| formula | system | theory | remark | result |
|---|---|---|---|---|
| silicon-rich hydrogenated amorphous silicon nitride (SiN:H) with 13% H (modelled as Si52N56H16) | reaction Si-H + HCl → Si-Cl + H2 of one molecule with one Si-H bond, lowest found in a search over such bonds | PBE0-D3(BJ) on r²SCAN+rVV10 geometries | barely checked against measurements; the glass is a bond-switching model; probably about 0.2 eV too low, to judge by coupled cluster on molecules; the molecule may have easier ways to react | energy of the transition state with respect to the separated reactants (free molecule and glass) 0.18 eV |
| otherwise hydrogen-covered AlN(0001) surface | reaction AlCH3(g) + NH2* → NH(AlH(CH3))* (insertion in a surface bond) at a surface Al atom, H on three top atoms in four, a neighbouring Al bears H, 1.00 nm² cell | r²SCAN+rVV10 | not checked against measurements; a lower path may exist; the path was followed in a higher electronic state; the surface rearranged as it relaxed | TS energy vs. separated reactants -1.59 eV; reverse activation energy 2.09 eV |
| amorphous Y2O3 | reaction Y-O + H2 → Y-H + H-O of one molecule with one Y-O bond, at one 2.28 Å bond picked for a low product, with the attacked Y bonded to 6 O, and the leaving O to 4 Y at angles of 89°, 100° and 134° to the bond | PBE0-D3(BJ) on r²SCAN+rVV10 geometries | barely checked against measurements; a learned potential made the glass; other bonds change too; probably about 0.2 eV too low, to judge by coupled cluster on molecules; the search is unsure in glasses with a metal; the attacked bond doesn't fully break | energy of the transition state with respect to the separated reactants (free molecule and glass) 0.55 eV; ΔE‡ relative to the molecule's lowest minimum beside the bond 0.33 eV |
| carbon-doped oxide (SiCOH) with one CH3 per Si (amorphous Si₂₂C₂₂O₃₃H₆₆ model) | reaction Si-O + H2S → Si-SH + H-O of one molecule with one Si-O bond, mean over 3 typical bonds | r²SCAN+rVV10 | barely checked against measurements; the glass is a bond-switching model; probably about 0.2 eV too low, to judge by coupled cluster on molecules; at some sites a higher saddle may lie on the way | energy of the transition state with respect to the separated reactants (free molecule and glass) 1.73 eV; ΔE‡ relative to the molecule's lowest minimum beside the bond 2.02 eV |